Task: estimate the r2SCAN result for tetragonal VFe2Pd in P4/mmm.
Answer: interband ε2 (0.5 eV) 49, interband ε2 (0.75 eV) 28, interband ε2 (1 eV) 21, interband ε2 (1.25 eV) 28, interband ε2 (1.5 eV) 35 and interband ε2 (2 eV) 35

Q: What does r2SCAN give for tetragonal CeRuAsO in P4/nmm?
A: The interband ε2 (3 eV) is 8.4 and the interband ε2 (5 eV) is 6.8.

Task: estimate the r2SCAN result for cubic Ti8CN7 in Fm-3m.
Answer: interband ε2 (0.5 eV) 69, interband ε2 (0.75 eV) 21, interband ε2 (1 eV) 8.5, interband ε2 (1.25 eV) 4.8, interband ε2 (1.5 eV) 2.7 and interband ε2 (2 eV) 2.0

Q: What does r2SCAN give for tetragonal MgGa6 in P4/nbm?
A: The interband ε2 (3 eV) is 16 and the interband ε2 (5 eV) is 3.0.